Simulation summary

- Sn<sub>2</sub>CaBa<sub>3</sub>O<sub>6</sub> [P-3m1]: r2SCAN meta-GGA conduction-band effective mass 0.63 m0
- Re<sub>3</sub>FeLa<sub>5</sub>O<sub>16</sub> [P-1]: r2SCAN+U net spin moment 0.08 μB/atom
- UHg<sub>2</sub>Ag<sub>2</sub>S<sub>6</sub> [C2/m]: HSE06 hybrid DFT calculated E<sub>g</sub> (direct) 1.20 eV, calculated band gap with SOC 0.95 eV, calculated lowest direct bandgap including spin-orbit interaction 0.97 eV
- C15H12O4 [P21]: r2SCAN+rVV10 hull distance 253 meV/atom, cohesive energy 5.20 eV per atom, D<sub>calc</sub> 1.50 g/cm³
- Zn<sub>3</sub>Rh<sub>2</sub>Ni<sub>2</sub> [C2/m]: r2SCAN meta-GGA DOS at E<sub>F</sub> 0.61 per eV per atom
- Zr7Bi2 [P-62m]: r2SCAN meta-GGA product of resistivity and electron mean free path along the least favourable axis 40.8 ×10⁻¹⁶ Ω m²
- Ga<sub>2</sub>Ru<sub>2</sub>CaB [P4/mmm]: r2SCAN meta-GGA nearest-neighbour bond length d(Ru–B) 2.08 Å, nearest-neighbour bond length d(Ru–Ga) 2.55 Å, nearest-neighbour bond length d(Ca–B) 2.74 Å
- Ac<sub>2</sub>PbS<sub>4</sub> [I-42d]: r2SCAN+rVV10 E<sub>f</sub> -2.02 eV per atom
- Pd<sub>6</sub>Sb<sub>2</sub>As [P-62m]: r2SCAN meta-GGA volume 16.7 Å³ per atom
- C18H16N2O4 [P-1]: r2SCAN+rVV10 shifted to the HSE06 gap n (λ = 589 nm, E at 51° to b) 1.54, n (λ = 589 nm, E at 30° to a) 1.88, index of refraction at 589 nm for light polarized 44° from the c-axis 2.51
- In<sub>3</sub>Pd<sub>2</sub>Zr<sub>3</sub> [P-62m]: r2SCAN meta-GGA partial DOS of Zr 4d states at E<sub>F</sub> per eV and Zr atom 1.25, partial DOS of Pd 4d states at E<sub>F</sub> per eV and Pd atom 0.33, partial DOS of In 5s states at E<sub>F</sub> per eV and In atom 0.037, partial DOS of In 5p states at E<sub>F</sub> per eV and In atom 0.21
- MgInAs [R-3m]: r2SCAN+rVV10 average net Bader charge per Mg atom 1.58 e, average net Bader charge per In atom 0.39 e, average net Bader charge per As atom -1.98 e
- BaBe2As2 [I4/mmm]: r2SCAN meta-GGA volume 19.8 Å³ per atom
- K2CaP2O6 [C2/m]: r2SCAN meta-GGA Ca quadrupolar coupling constant C<sub>Q</sub> (absolute value) 0.594 MHz, highest-frequency Ca NQR line 0.118 MHz, V<sub>zz</sub>(P) -0.80 ×10²¹ V/m², asymmetry parameter of the electric field gradient at P 0.23
- Co4TeO8 [P-1]: HSE06 hybrid DFT maximum magnitude of the atomic-sphere moment μ(Co) 2.62 μ_B, maximum magnitude of the atomic-sphere moment μ(O) 0.11 μ_B
- PdBa<sub>2</sub>Ge<sub>6</sub> [P-3m1]: r2SCAN meta-GGA electron occupation of the 4p subshell per germanium atom 2.9, DOS-weighted average of E − E<sub>F</sub> over occupied Ge 4p states -2.89 eV